First-principles data

* bilayer of WSiGeN4 (N-Ge-N-W-N-Si-N from the bottom) on MoSi2N4 in AbBcBbA CbBaBbC stacking, bottom-up stacking notation, uppercase anions, strained into a commensurate 1×1 cell: rev-vdW-DF2 (remark: not checked against measurements) energy relative to AbBcBbA BaAcAaB stacking 34.84 meV per unit cell, interlayer spacing between the facing atomic planes 3.059 Å, electrostatic potential step (vacuum above minus below) 531.5 mV, interlayer shear mode of rigid layers 9.1 cm-1, interlayer breathing mode of rigid layers 26.8 cm-1